DFT results

Al2ZnMg6Ag3Te12 [I-42m, #121] by r²SCAN => magnetization M 0.00 μB/atom
LaVO4 [I41/a], (118) surface by r2SCAN+rVV10 (remark: perhaps lowered by a distortion) => specific surface energy 1.02 J m⁻²
Cu5O6 [P-1, #2] by r2SCAN+U+rVV10 => formation energy -0.64 eV per atom
Bi16Ge2Si10O49 [P1, #1] by HSEsol => calculated energy gap 4.99 eV
Ga2Mg2Cu2Cs4Se5S3 [C2, #5] by HSEsol => calculated energy gap 2.30 eV
orthorhombic ruthenium ditelluride by r2SCAN+rVV10 => shear elastic modulus 77 GPa, modulus of elasticity in tension 191 GPa
Nb8O7N9 [P1] by r²SCAN => formation energy -1.79 eV per atom
Cd8K16Te15 [P1, #1] by DD-RSH-CAM with r2SCAN's spin-orbit coupling => calculated energy gap 2.53 eV
Al6Ir3Ni4Ta2 [R3m, #160] by r²SCAN => compression modulus 199 GPa
Mo8Ni7LiO32 [P2, #3] by r²SCAN => cell volume per atom 10.4 A^3/atom
Pb3CdRu4O14 [C2] by r²SCAN => maximum local moment m_max 1.22 Bohr magnetons, magnetic polarization J 0.00 T, absolute spin polarisation at the Fermi level 0.00 %, FM stabilisation energy against the most favourable competing order -113 meV per magnetic atom
MgY2GeO6 [P2_1/c, #14] by HSE06 => formation energy -2.98 eV per atom
Hf4C3N [R-3m, #166] by r²SCAN => compression modulus 252 GPa
TaGaCaO5 [C2/c, #15] by HSE06 => formation energy -2.78 eV per atom
PaCsTeO6 [Imma, #74], neutral oxygen-site vacancy, in the oxygen-rich limit by r²SCAN => E_form 2.77 eV
Hg3Nb3Ta6N4 [P-31m, #162] by PBEsol => formation energy -0.76 eV per atom